Simulation summary

compound	space group	case	functional	remark	result
Ru1 Ti1	Pm-3m	Au-on-Ti substitution, chemical potentials bounded by the elemental phases or spontaneous vacancy formation, competing compounds not considered	r²SCAN	not checked against measurements; may not be converged with the cell's size	Au impurity formation energy in the Ru-rich limit, referenced to bulk Au 0.76 eV; Au impurity formation energy in the Ti-rich limit, referenced to bulk Au 2.46 eV
α-quartz SiO2	P3221	Mg on Si's site next to S on O's site, charge -1, spin 1/2, about C1 symmetry, nucleus: O with 1 Si at 1.57 Å and 1 Mg at 1.89 Å, 2.67 Å from the atom with the most spin	HSE	-	a_iso(¹⁷O) -48.5 MHz; ¹⁷O dipolar hyperfine coupling T (A∥ = a_iso + 2T) -18.9 MHz; ¹⁷O quadrupole coupling constant -2.36 MHz; η_EFG 0.77; Voronoi atomic spin population ρ 0.115 electrons; atomic s spin population ρs (PAW sphere) 0.007 electrons
amorphous InZnO_x (In/Zn = 1/1)	-	In atom (bonded to 6 O; 3.57 Å from the defect) at an O vacancy holding one H (charge -1; as H on metal; the missing O was bonded to 1 In and 2 Zn; nearest metals Zn at 1.7 Å, In at 1.9 Å, Zn at 2.0 Å, Zn at 3.1 Å and Zn at 3.4 Å)	r²SCAN	not checked against measurements; a learned potential made the glass; it may ionize in a larger cell; metals trap two of the electrons, and in HSE06 such forms are almost never as stable as charge +1; without the cell's charged background, about 0.2 eV higher per unit of positive charge; with the core hole its sign may differ	initial-state In 1s core-level binding energy shift relative to the In average in the defect-free film 0.07 eV; initial-state chemical shift of the In 1s XPS binding energy from the same atom's defect-free value 0.00 eV
polar o-Hf0.5Zr0.5O2 with 3.12% of the cations replaced by Be and 1.56% of the O sites left vacant as compensation	-	(111) film, 0% biaxial strain, Zr16Hf15BeO63 SQS cell, homogeneous polarization switching with polar and spacer layers interchanged	DFT-LDA	not checked against measurements	polarisation switching barrier 45.3 meV per formula unit; energy difference between the reversed and initial states at fixed dopant positions 6.4 meV per formula unit; switched charge density along c divided by two (Ps) 50.0 μC/cm2
the reaction Mo(C6H6)2* → Mo(C6H6)* + C6H6* on Mo(321) precovered with 10.8 H per nm²	-	1.67 nm² cell	rev-vdW-DF2	this method missed its lab check on clean surfaces' barriers; no saddle, and the path may rise further	barrier along the proposed path, relative to the gas-phase reactant -3.01 eV
(010)-oriented YF3 surface	-	ligand transfer F* + HCl → Cl* + HF, which hands Cl to a top Y atom (originally bonded to 8 F), simulation cell with a 1.66 nm² cross-section parallel to the surface	HSE06-D3(BJ)//r2SCAN+rVV10	not checked against measurements	energy of the most strongly bound state found relative to the separated reactants -0.81 eV; ΔEr from the lowest-energy bound state found to the separated products 0.82 eV
interstitial H in amorphous In-Ga-Sn oxide (In:Ga:Sn = 1:1:1)	-	charge +1, as a hydroxyl whose O is bonded to Sn at 2.04 Å, In at 2.21 Å, with the next O 1.59 Å from H	r²SCAN	a learned potential made the glass; this method's wavenumbers just missed their lab check	ν_O-H (harmonic) 3060 cm⁻¹; interatomic distance of the O–H bond 0.997 angstrom; Bader charge on H 0.62 e
a parallel bilayer of GaSe-type AlS on GaS sliding from AbbA BccB to AbbA CaaC stacking	-	sites lettered from the bottom, anions in capitals, strained to a common lattice	HSE06-D3(BJ) on r2SCAN+rVV10 geometries	not checked against measurements	change in the potential step ΔV = V(vacuum above) − V(vacuum below) -6.0 mV; switchable vertical polarization in 2D (half the absolute difference in areal dipole density between the two states) 0.026 pC/m
diamond cubic silicon	-	Si interstitial, spin state with total moment 1 μB for defect charge +1 and 0 μB for defect charge 0, metastable form of the defect at charge 0	r²SCAN	one charge is never the lowest (negative U); such energies were too low in their lab check	vertical transition energy for radiative electron capture, initial charge state +1 0.13 eV; vertical electron photoionization energy of the defect in charge state 0 0.71 eV; vertical transition energy for radiative hole capture, initial charge state 0 0.06 eV; vertical hole photoionization energy of the defect in charge state +1 0.64 eV
β-Si3N4(0001) with 6.0 OH and 6.0 NH per nm²	-	etch step (*N)2(*NH)Si(OH) + HF(g) + HF(g) → (*N)(*NH)SiF(OH) + *NH + HF(g) (HF breaking the Si-N back bond (to *N), with a second HF as the proton's relay), 1.50 nm² cell	r2SCAN+rVV10	one edge is a state of the slab's back; the surface is metastable, as it has a lower form	slab valence band maximum (VBM) including surface states, relative to vacuum, before reaction -6.62 eV; slab LUMO energy vs. vacuum before the reaction step -1.99 eV; highest occupied energy level of the slab relative to vacuum after the reaction step and removal of any gaseous product -6.41 eV; vacuum-referenced energy of the slab's lowest unoccupied state after reaction and desorption of any volatile product -1.77 eV
amorphous InGaZnO4	-	one N2 molecule, at one cell's bottleneck, centred 1.25 Å from the nearest atom of the undisturbed glass, closest contact N to O 2.21 Å	transition-state theory on r2SCAN+rVV10	not checked against measurements; a learned potential made the glass; bonds of the glass change; what the saddle joins is unconfirmed; the barrier is only a lower bound for its path; a lower path may be missing; uncertain by an order of magnitude or more; a real film may be far more permeable	log10 P at 25 °C for that cell (dilute-gas permeability P in mol/(m·s·Pa)) -82.0; log10 P at 200 °C for that cell (dilute-gas permeability P in mol/(m·s·Pa)) -57.1; log10 P at 400 °C for that cell (dilute-gas permeability P in mol/(m·s·Pa)) -44.5
reaction Ti(N(CH3)2)4* → Ti(CH3NCH2)(N(CH3)2)3* + H* on Si/Ti-terminated Ti5Si3(0001)	-	-	rev-vdW-DF2	this method puts whole depositions too far uphill; the program warned about an electronic state	reaction energy with each species adsorbed separately -1.10 eV
fluorine interstitial defect in a-Ga-Zn-O, Ga/Zn = 2/1	-	site-averaged value	DD-PBE0	a learned potential made the glass; not checked against measurements; a lower hop is often missed; one hop doesn't show how mobile it is	minimum F jump barrier, charge state -1 0.73 eV
SiH3SiH2* on Si-terminated tetragonal MoSi2(112) with I* preadsorbed at 5.6 nm⁻²	-	1.24 nm² of surface per periodic cell	rev-vdW-DF2	the surface itself rearranges; the layer rearranges into a higher form than its reference, and a lower one may exist; the search may have missed a lower arrangement of the layer	nearest-neighbor distance from adsorbate Si to surface Si 2.39 angstrom; length of the longest Si-H bond within the adsorbed species 1.50 angstrom; Si-Si bond length of the adsorbed species 2.35 angstrom
ordered Hf0.5Zr0.5O2	Pc	pair made of an O vacancy defect and a W-on-Hf substitution, polar orthorhombic phase, Hf and Zr in alternate (001) planes, charge 0, spin 1, on the O site with 2 Hf and 2 Zr at a mean 2.19 Å, about C1 symmetry, nucleus: Zr with 6 O at 2.04 to 2.36 Å, 3.3 Å from the atom with the most spin	PBEsol on HSE06 geometries	hardly checked against measurements for such a metal; the isotropic part is numerically unsure by about 3 MHz; the isotropic part lacks core polarization	⁹¹Zr Fermi contact term A_iso 5.89 MHz
W(110) (clean surface)	-	surface W atom (bonded to 10 W, and to C and Al of the adsorbate; 0.1 Å above the adsorbate-free surface's top heavy atom; one of 2 alike) beside intact adsorbed AlMe3, surface coverage 0.88 nm⁻²	r2SCAN on r2SCAN+rVV10 geometries	at best metastable, as a reacted form is lower	ground-state q_Bader(W) 0.02 e; Bader charge on W in the core-hole state, including the charge of the hole -0.60 e
diffusion of the pair of substitutional Ag and a vacancy on Ni sites in bulk CsCl-type NiAl	-	-	RPBE	not checked against measurements	activation barrier for migration 2.33 eV
AlInS2Se monolayer (α-In2Se3 type, S-Al-Se-In-S bottom to top)	-	ref. polar phase with the 4-coordinated metal on the bottom, AbCaB stacking with both metals 6-coordinated and the central anion centred, polar-phase lattice constant	r²SCAN	not checked against measurements	E − E_polar 211.34 meV per 5-atom cell
Ta at the Σ9 (221)[1-10] symmetric tilt grain boundary in fcc Rh	-	substitutional at Rh site, 4.62 solute atoms/nm²	PBEsol + Landauer transport	the same calculation in r2SCAN missed its lab check on pure metals' clean boundaries; may not be converged	solute-induced increase in specific grain boundary resistance 0.231 fΩ m²; resistance-area product 0.638 fΩ m²; average electron reflection coefficient 58.9 %; Landauer conductance per unit cross-sectional area 0.9229 ×10¹⁵ S/m²
bare Cu(100)	-	surface Cu atom (bonded to 8 Cu, and to Cl of the adsorbate; 0.1 Å above the adsorbate-free surface's top heavy atom; one of 6 alike) beside reacted SiCl4 (split into Cl3Si (on Cu) and Cl (on Cu)), coverage 0.99 per nm²	r2SCAN ΔSCF on r2SCAN+rVV10 geometries	its lab check passed, but had no case like this; other products may be lower	binding energy of the Cu 2p3/2 photoemission line (zero at the Fermi level, calibrated using one measured line) 932.49 eV; Cu 2p3/2 relative binding energy (substrate line set to zero) -0.31 eV; initial-state Cu 2p3/2 chemical shift referenced to the substrate signal -0.57 eV; final-state contribution to the Cu 2p3/2 core-level shift relative to the substrate peak 0.26 eV
h-boron nitride	-	pair made of an O-on-N substitution and a N-on-B antisite, at the experimental lattice constant, q = -1, point group Cs	r²SCAN	-	average distance between the defect O atom and 2 neighboring B atoms 1.377 angstrom; average distance between the defect N atom and 2 neighboring N atoms 1.468 angstrom; total spin moment m_spin 0 μB
overlayer of O adatoms on the Al/Cu-terminated θ-phase CuAl2(101) surface	-	1.41 nm² of surface per periodic cell	r2SCAN+rVV10//rev-vdW-DF2	not checked against measurements; lies above a mixture of thinner and denser layers in rev-vdW-DF2	mean formation energy per adsorbate at 2.1 per nm², against O2(g) -4.29 eV; mean formation energy per adsorbate at 4.3 per nm², against O2(g) -4.23 eV
zinc-blende GaAs	F-43m	Cu on Ga's site next to Se on As's site, charge -1	r²SCAN	such values missed their lab check; one k-point can split like atoms by about 0.3 eV	initial-state As 3d core-level shift (CLS) in binding energy vs. pristine bulk, mean over 3 atoms 3.0 Å from the defect centre -0.71 eV
monoclinic P21/c Hf0.5Zr0.5O2 with 6.25% cation-site Lu doping and 1.56% of O sites vacant for charge compensation	-	epitaxially strained to the (001) plane of the polar phase at 0% biaxial strain, in its own lowest-energy orientation, single Hf15Zr15Lu2O63 SQS	GGA-PBEsol	not checked against measurements	total energy difference with respect to the Pca2_1 ferroelectric film -42.0 meV per formula unit